First-principles data

formula  symmetry  system  functional  cell volume per atom [Å3/atom]
Hf₂NbO₆  P3̄m1  -  SevenNet-l3i5 (machine-learned potential)  10.8
VTa₂NbO₈  Cmmm  -2% isotropic strain within the (010) plane  CHGNet 0.3.0 (machine-learned potential)  11.8